Calculated properties

pyrite-type ZnO<sub>2</sub> (reaction: release_O2) was studied in the RPA on a reaction (on r²SCAN's orbitals, with some energies from r²SCAN) (remark: from its rivals), where its RPA O<sub>2</sub> release energy equals 0.19 eV per molecule.